First-principles data

Fe8Pt6CoPd (space group P-1) by PBEsol+DMFT -> maximum PM-phase persistent d-shell moment 2.709 μ_B, max. instantaneous d moment 2.894 μ_B
PtNi4 (space group I4/mmm) by PBEsol+DMFT -> maximum PM-phase persistent d-shell moment 0.371 μ_B, max. instantaneous d moment 1.054 μ_B, quasiparticle mass enhancement factor m*/mb 2.177
Ba4Co2AuZn (space group P-6m2) by PBEsol+DMFT -> maximum PM-phase persistent d-shell moment 0.986 μ_B, max. instantaneous d moment 1.559 μ_B, quasiparticle mass enhancement factor m*/mb 1.784
CrNi2S4 (space group P-1) by PBEsol+DMFT (remark: not the ground state) -> maximum PM-phase persistent d-shell moment 1.968 μ_B, max. instantaneous d moment 2.587 μ_B
Sc5Ni (space group C2/m) by PBEsol+DMFT -> maximum PM-phase persistent d-shell moment 0.079 μ_B, max. instantaneous d moment 1.024 μ_B, quasiparticle mass enhancement factor m*/mb 1.032
CrTe2 (space group C2/m), in the unit cell of VTe2 by PBEsol+DMFT -> maximum PM-phase persistent d-shell moment 2.912 μ_B, max. instantaneous d moment 3.225 μ_B
CuAu-type NiPt, [001]–[100] shear strain: +4.5% by PBEsol+DMFT -> maximum PM-phase persistent d-shell moment 0.330 μ_B, max. instantaneous d moment 1.065 μ_B, quasiparticle mass enhancement factor m*/mb 1.652
CrN2 (space group P6_3/mmc) by PBEsol+DMFT -> maximum PM-phase persistent d-shell moment 0.000 μ_B, max. instantaneous d moment 1.827 μ_B
Lu5FeAg4 (space group P4/mmm) by PBEsol+DMFT -> maximum PM-phase persistent d-shell moment 0.767 μ_B, max. instantaneous d moment 1.848 μ_B, quasiparticle mass enhancement factor m*/mb 1.243
MnAu2 (space group C2/m) by PBEsol+DMFT -> maximum PM-phase persistent d-shell moment 3.928 μ_B, max. instantaneous d moment 4.003 μ_B
IrCoGe2Si2 (space group R-3m) by PBEsol+DMFT -> maximum PM-phase persistent d-shell moment 0.057 μ_B, max. instantaneous d moment 1.300 μ_B, quasiparticle mass enhancement factor m*/mb 1.047
FeZr2Ga2 (space group P4/mbm), in the unit cell of FeTi2Ga2 by PBEsol+DMFT -> maximum PM-phase persistent d-shell moment 0.726 μ_B, max. instantaneous d moment 1.924 μ_B, quasiparticle mass enhancement factor m*/mb 1.787
NiAs-type MoN, [11-20]–[1-100] shear strain: +5.4% by PBEsol+DMFT -> maximum PM-phase persistent d-shell moment 0.121 μ_B, max. instantaneous d moment 1.662 μ_B, quasiparticle mass enhancement factor m*/mb 1.130
NbMnGa (space group P6_3/mmc) by PBEsol+DMFT -> maximum PM-phase persistent d-shell moment 2.089 μ_B, max. instantaneous d moment 2.733 μ_B
Hf4CrC2N3 (space group I4mm), in the unit cell of Ti4CrC2N3 by PBEsol+DMFT -> maximum PM-phase persistent d-shell moment 0.923 μ_B, max. instantaneous d moment 2.062 μ_B, quasiparticle mass enhancement factor m*/mb 1.789
WIr2Co (space group Cmcm) by PBEsol+DMFT -> maximum PM-phase persistent d-shell moment 0.274 μ_B, max. instantaneous d moment 1.490 μ_B, quasiparticle mass enhancement factor m*/mb 1.238
RuFe3Zn4 (space group P4/mmm), in the unit cell of RuFe3Al4 by PBEsol+DMFT -> maximum PM-phase persistent d-shell moment 1.802 μ_B, max. instantaneous d moment 2.256 μ_B, quasiparticle mass enhancement factor m*/mb 3.599
MnPtNi2 (space group P4/mmm) by PBEsol+DMFT -> maximum PM-phase persistent d-shell moment 3.571 μ_B, max. instantaneous d moment 3.733 μ_B
La2CrAlO6 (space group P4/mmm), in the unit cell of Ac2CrAlO6 by PBEsol+DMFT -> maximum PM-phase persistent d-shell moment 2.868 μ_B, max. instantaneous d moment 3.018 μ_B
ordered Zr0.5Ti0.5Pd (space group P4/mmm) by PBEsol+DMFT -> maximum PM-phase persistent d-shell moment 0.204 μ_B, max. instantaneous d moment 1.631 μ_B, quasiparticle mass enhancement factor m*/mb 1.111
SrRhO6Cl (space group P312) by PBEsol+DMFT -> maximum PM-phase persistent d-shell moment 0.000 μ_B, max. instantaneous d moment 1.082 μ_B
In2PbFeCl6 (space group R-3) by PBEsol+DMFT -> maximum PM-phase persistent d-shell moment 3.834 μ_B, max. instantaneous d moment 3.857 μ_B
Co4Ru5 (space group I4/mmm) by PBEsol+DMFT -> maximum PM-phase persistent d-shell moment 0.333 μ_B, max. instantaneous d moment 1.570 μ_B, quasiparticle mass enhancement factor m*/mb 1.479
CrHfF6 (space group I4/mmm) by PBEsol+DMFT -> maximum PM-phase persistent d-shell moment 3.924 μ_B, max. instantaneous d moment 3.947 μ_B